First-principles data

Q: What does HISS give for the (1 1 0) surface plane of V2RhPt3 [#25] (8.7 Å thin film)?
A: The WF is 5.03 eV.

Q: What does r²SCAN give for the (1 0 0) surface plane of ordered Zr0.5Ti0.5Si2 [#51] (5.4 Å thin film)?
A: The WF is 4.37 eV.

Q: What does optB88-vdW give for the (1 1 0) surface plane of CaCuBi [#216] (9.3 Å thin film)?
A: The WF is 3.35 eV.

Task: estimate the SOGGA result for the (10-10) surface plane of Zr6CN2 [#162] (19.6 Å thin film).
Answer: WF 3.05 eV

Task: estimate the r2SCAN+SOC result for the (11-20) surface plane of Zr2InN [#166] (6.5 Å thin film).
Answer: WF 3.21 eV

Q: What does LDA give for a (11-20) film of ScAuIn (t ≈ 9 Å, outermost In atoms replaced with Ga)?
A: The WF is 4.36 eV.

Q: What does HSE give for the (1 0 0) surface plane of Cu2InSn [#59] (8.1 Å thin film)?
A: The WF is 4.42 eV.

Q: What does HSE give for the (001) surface of Au3CuIn [P21/c] (12.5 Å film)?
A: The WF is 4.48 eV.

Q: What does GGA-PBEsol give for the (0 1 0) surface plane of CrFe2Rh3 [#65] (11.2 Å thin film) (remark: doubtful)?
A: The WF is 4.84 eV.

Q: What does GGA-PBEsol give for a (11-20) film of diyttrium carbide (t ≈ 7 Å, outermost Y atoms replaced with La)?
A: The WF is 2.39 eV.

Task: estimate the r2SCAN+rVV10 result for the (11-20) surface plane of TiNbNi2Zn2 [#164] (8.5 Å thin film).
Answer: WF 4.87 eV

Task: estimate the BEEF-vdW result for the (0 0 1) surface plane of PdAu3Sn6 [#14] (19.2 Å thin film) (remark: doubtful: the cells may differ in a second way, such as a distortion that only some of them made, so their differences needn't come from the stated change).
Answer: WF 4.29 eV

Q: What does LDA give for the (100) surface of Ta8Pd [I4/mmm] (9.6 Å film)?
A: The WF is 3.50 eV.

Task: estimate the rev-vdW-DF2 result for a sheet of NbTi2SnS8 [#5] (1-layer).
Answer: WF 5.91 eV

Task: estimate the v2-sregTM result for the (1 0 0) surface plane of BaY2O2 [#139] (7.9 Å thin film).
Answer: WF 2.46 eV

Q: What does HSE give for the (1 0 0) surface plane of BaMgAg [#139] (9.4 Å thin film)?
A: The WF is 2.62 eV.